First-principles data

Mg2C3(010) (space group C2/m), slab thickness = 9.3 Å; HSE03; EA: 2.22 eV
Pd2Se3, neutral Se on the Pd site in a sheet, simulation box of 20 atoms; HLE16; EA: 5.94 eV